Simulation summary

| crystal | space group | system | theory | avg. surface energy γs [J/m2] | average tensile surface stress (τ11 + τ22)/2 [N/m] |
|---|---|---|---|---|---|
| Ru3W | P-6m2, No. 187 | (10-11) slab, terminated by W over Ru and, on the other side, terminated by Ru over Ru and Ru | DFT-r2SCAN | 3.05 | 3.8 |